First-principles data

* AlN(10-10) with NH2 and H coadsorbed one per site on all first-layer Al and N atoms respectively, band of the rock of NH2 bonded to Al (6 modes per cell) at the reacting site before the step N-H* + MoO2Cl2 → N-MoO2Cl* + HCl, A_cell = 0.9 nm²: rev-vdW-DF2 (remark: not checked against measurements) surface-normal component of the infrared intensity per cell 85 km/mol
* surface-hydroxylated m-HfO2(001) (7.6 OH_br/nm²), O atom (in C5HF6O2; bonded to C; accepting 2 H bonds from O) of reacted hexafluoroacetylacetone (enol) (split into C5HF6O2 (on Hf) and H (on O)), adsorbed at an areal density of 0.95/nm²: PBEsol ΔSCF on r2SCAN+rVV10 geometries (remark: its lab check passed, but had no case like this; other products may be lower) EB(O 1s) (adsorbate-free surface E_vac = 0, calibrated to one experimental line) 536.93 eV, O 1s relative binding energy (substrate line set to zero) 1.52 eV
* solution-phase equilibrium [AsO2(H3SiO4)(OH)]⁻ ⇄ [AsO3(H3SiO4)]²⁻ + H⁺ (solvent: water), ligand, in any protonation state: silicate: ωB97M-V/SMD//B3LYP-D4 with no outer waters and a literature proton hydration energy (remark: this method missed its lab check; the method's mean absolute error on like measurements is 4.1 log units) acid dissociation constant (pKa) at 25 °C 10.7, standard Gibbs free energy of reaction at 25 °C 61.3 kJ/mol
* intermediate in the aqueous cleavage of the Si-N bond of Si(OSiH3)3-NHSiH3 (a cluster model of silicon oxynitride) by OH⁻ with N(CH3)4⁺, 3 further explicit waters, etchant at 1 mol/L, its parts already together, associative path; at this point: adduct: ωB97M-V/SMD//B3LYP-D4 Wiberg bond order between the central Si and the leaving N 0.71, net atomic charge of the silicon centre from intrinsic atomic orbitals 1.80 e, IAO charge on the leaving N -1.16 e
* c-BN, N vacancy (V_N), total magnetic moment 1 μB for q = 0 and 0 μB for q = -1: DD-r2SCAN + one-dimensional multiphonon theory with HSE06 coupling (remark: a lower electronic state was found; other routes probably dominate; such values missed their lab check badly, and real capture can be far faster) direct MPE electron capture cross section at 300 K (initial charge 0) 2.2e-17 cm²
* Ge self-diffusion in bulk diamond-cubic Ge, charge 0: HSE06 (remark: not checked against measurements) overall diffusion activation energy (migration plus any defect formation) 3.66 eV
* system of one H atom and a single unsupported 1H-WS2 sheet without defects: RPBE-D3(0) on r2SCAN+rVV10 geometries (remark: r2SCAN+rVV10 missed the one such barrier measured; bonds of the sheet break open; the atom probably desorbs more easily than it passes; partly strain, at r2SCAN+rVV10's lattice constant) ΔE‡ for passage through the sheet (from the landing site) 0.92 eV
* monoclinic ZrO2 in P21/c, Mg on Zr's site next to Ta on Zr's site, charge 0, spin 1/2, about C1 symmetry, nucleus: O with 1 Mg at 2.18 Å and 2 Zr at 2.20 to 2.26 Å, with the most spin: HSE06 (remark: this charge is never the stable one) ¹⁷O A-tensor eigenvalue of smallest magnitude 83.3 MHz, principal component of A(¹⁷O) with the second-largest magnitude 84.0 MHz, ¹⁷O HFC principal value Aii (greatest in magnitude) -299 MHz, core-polarisation term of the isotropic ¹⁷O HFCC 109 MHz
* α-quartz GeO2 in P3121, F on O's site next to Y on Ge's site, charge -1, spin 1/2, about C1 symmetry: r2SCAN on HSE06 geometries (remark: this charge is never the stable one) combined contribution of all fluorine atoms to the net spin magnetisation 0.13 electrons, combined contribution of all germanium atoms to the net spin magnetisation 0.47 electrons, combined contribution of all oxygen atoms to the net spin magnetisation 0.36 electrons, combined contribution of all yttrium atoms to the net spin magnetisation 0.04 electrons
* Al(Me-amd) adsorbed on Al-terminated NiAl(100), Me-amd: N,N'-dimethylacetamidinate: rev-vdW-DF2 (remark: this method missed its lab check) ΔE_form (ref. Al(s), CH4(g), NH3(g), H2(g)) 1.46 eV
* cubic diamond (C), Mg–Sn defect pair (Mg_C–Sn_C), charge -1, spin 1/2, about C1 symmetry, nucleus: C with 4 C at 1.47 to 1.57 Å, 2.38 Å from the atom with the most spin: HSE06 ¹³C Fermi contact term a 17.3 MHz, axial component b of the carbon-13 hyperfine tensor (A∥ = a + 2b) 1.33 MHz, integrated spin magnetization in the atom's Voronoi volume 0.014 electrons, net s-electron spin within the atom's projector augmented-wave sphere 0.002 electrons, p-projected spin magnetization within the atom's PAW sphere 0.005 electrons
* HfAl2O5 in the amorphous state, reaction Al-O + H2 → Al-H + H-O of one molecule with one Al-O bond, single typical site: bond length 1.82 Å, Al under attack with 5 O neighbors, departing O with 3 Al neighbors and angles to the bond of 98° and 132°: r2SCAN on r2SCAN+rVV10 geometries (remark: not checked against measurements; a learned potential made the glass; other bonds change too; the search is unsure in glasses with a metal) initial-state energy (molecule next to the bond) referenced to the free gas and the bare glass 1.25 eV
* amorphous indium gallium zinc oxide with an atomic ratio of In:Ga:Zn = 3:1:1, O atom (bonded to 2 In and 1 Ga; 2.77 Å from the defect) at interstitial H (charge -1; as H on metal; nearest metals Zn at 1.6 Å, Ga at 1.8 Å, In at 3.1 Å, In at 3.3 Å and In at 3.3 Å): r2SCAN (remark: not checked against measurements; a learned potential made the glass; usually not the lowest form at this charge; without the cell's charged background, about 0.2 eV higher per unit of positive charge; with the core hole its sign may differ) O 1s BE shift (initial state only) vs. mean O BE of the defect-free film -0.52 eV, initial-state O 1s core-level binding energy shift relative to the same atom in the defect-free structure 0.16 eV
* gaseous MoCl5(OMe2), name: pentachloro(dimethyl ether)molybdenum: G0W0@ωB97X-D3(BJ)//ωB97X-D3(BJ) (remark: not checked against measurements) binding energy of occupied level 7 counted down from the HOMO, degenerate levels counted once 11.8 eV, binding energy of occupied level 8 counted down from the HOMO, degenerate levels counted once 12.5 eV, binding energy of occupied level 9 counted down from the HOMO, degenerate levels counted once 12.9 eV, binding energy of occupied level 10 counted down from the HOMO, degenerate levels counted once 13.2 eV, binding energy of occupied level 11 counted down from the HOMO, degenerate levels counted once 13.6 eV, binding energy of occupied level 12 counted down from the HOMO, degenerate levels counted once 13.9 eV
* gas-phase reaction WCl5 + Si(NH2)(OSiH3)3 → W(NHSi(OSiH3)3)Cl4 + HCl, second reactant: a molecular model of an amino group on oxide; surface modeled: silicon oxynitride: PW6B95-D3(BJ)//ωB97X-D3(BJ) (remark: not checked against measurements; strong spin-orbit coupling is left out) ΔH‡(298 K) relative to separated reactants on the doublet surface -6.0 kJ/mol
* reaction of HBr with Ga(OH)2(H2O)–SbH2 (model compound for GaSb) that cleaves the Ga–Sb linkage in aqueous solution, 3 extra explicit H2O, [preassociated etchant] = 1 M, via initial coordination of the entering group to the metal: r2SCAN-D4/SMD//B3LYP-D4 (remark: this method missed its lab check; includes the metal's uptake of water; the metal may hold too few waters) G_rel of the product complex (25 °C, reference: infinitely separated reactants) -22.8 kJ/mol
* amorphous oxide of In and Zn in the atomic ratio 1:1, O atom (bonded to 2 In and 2 Zn; 3.13 Å from the defect) at an O vacancy (charge 0; the missing O was bonded to 3 In; nearest metals In at 2.0 Å, In at 2.3 Å, In at 2.6 Å, Zn at 3.2 Å and Zn at 3.3 Å): LAK on r2SCAN geometries (remark: such values missed their lab check; a learned potential made the glass; it may ionize in a larger cell) ¹⁷O QCC (C_Q) 2.45 MHz
* P on Si's site near the interface of SiO2 on the polar faces of 4H-SiC, 2.3 Å into the amorphous SiO2 from interface 2, the C face, (000-1), of 4H-SiC against SiO2, at a site bonded to 1 C + 3 O: HISS (remark: one site in one model; shallow levels aren't counted; its depth differs with its charge) stable charge state in the p-type limit (EF at the top of the 4H-SiC valence band) 1 e, stable charge state for EF at the 4H-SiC conduction band minimum -1 e
* the reaction CHCNH2* → CHCNH* + H* on Al/Cu-terminated θ-CuAl2(101): rev-vdW-DF2 (remark: the surface itself rearranges) N-H bond length in the transition state (breaking bond) 1.56 angstrom, modulus of the imaginary harmonic frequency of the transition structure on a rigid slab 1151 cm-1, net Bader charge of the adsorbate at the transition state -1.96 e, ZPVE correction to the forward barrier height -0.22 eV
* slab of Al0.25Ga0.75N with Si3N4-covered polar faces, N atom (bonded to 3 Si at 1.66 to 1.85 Å; 1.7 Å from the defect's centre; 3.6 Å into the amorphous Si3N4 from the interface at the N face (000-1) of Al0.25Ga0.75N) at a Si dangling bond (backed by three N) (charge +1; 4.9 Å into the amorphous Si3N4 from the interface at the N face (000-1) of Al0.25Ga0.75N) in a stack: PBEsol ΔSCF on HSE06 geometries (remark: atoms' shifts narrowly missed their lab check; one small model of the interface) ΔEB(N 1s) relative to the same atom in the defect-free system 1.05 eV, initial-state contribution to the N 1s core-level shift relative to the same atom without the defect 1.16 eV, ΔEB^final(N 1s), screening term only, vs. the same atom without the defect -0.11 eV
* grain-boundary diffusion of Zr along the Σ11 (113)[1-10] symmetric tilt boundary of fcc Rh: RPBE (remark: the same calculation in r2SCAN missed its lab check) energy of the segregated solute minus that at its most stable site in bulk Rh -0.26 eV
* the gas-phase protolysis SiH(N(CH3)2)3 + PH3 → CH3N(CH3)Si(N(CH3)2)(PH2)N(CH3)CH3 + H2: PW6B95-D3(BJ)//ωB97X-D3(BJ) heat of reaction ΔH at 298 K -11.8 kJ/mol
* wurtzite GaN in P63mc, B on Ga's site next to interstitial F, charge 0, spin 1/2, about Cs symmetry, nucleus: N with 4 Ga at 1.90 to 1.96 Å, 2.63 Å from the atom with the most spin, mean of 2 alike: DD-PBE0 on HSE06 geometries isotropic hyperfine parameter A_iso of ¹⁴N 7.30 MHz, nitrogen-14 anisotropic hyperfine parameter (A∥ − a)/2 1.85 MHz, ¹⁴N NQCC -0.76 MHz, integrated spin magnetization in the atom's Voronoi volume 0.031 electrons
* reaction Mo(PhMe)2* → Mo(PhMe)* + PhMe* on Mo(110) precovered with 9.1 NH per nm², lateral cell area: 1.75 nm²: harmonic transition-state theory on RPBE//rev-vdW-DF2 (remark: the layer has a lower arrangement that the search missed; the path may rise further; only an estimate, as no saddle converged; may be too fast, as any rise to the separated fragments isn't counted; the reactant is unbound in this method, so this means little) log10 of the rate constant of the forward reaction in s⁻¹ at 200 °C 6.6, log10 of the rate constant of the forward reaction in s⁻¹ at 300 °C 7.6, log10 of the rate constant of the forward reaction in s⁻¹ at 400 °C 8.3